DFT results

* amorphous-phase InGaZnO$_{4}$, H atom (neighbours Zn at 1.54 Å (which has 3 O), Ga at 1.95 Å (5 O); nearest O at 2.40 and 2.52 Å) at an O vacancy holding one H (charge -1; as H on metal; the missing O was bonded to 2 Ga and 2 Zn; nearest metals Zn at 2.0 Å, Ga at 2.0 Å, Zn at 2.0 Å, Ga at 2.4 Å and Zn at 3.3 Å): r²SCAN (remark: such values missed their lab check, which had only other elements; a learned potential made the glass; metals trap two of the electrons, and in HSE06 such forms are almost never as stable as charge +1) ²H quadrupole coupling constant C_Q 0.095 MHz, quadrupolar asymmetry parameter η$_{Q}$ 0.02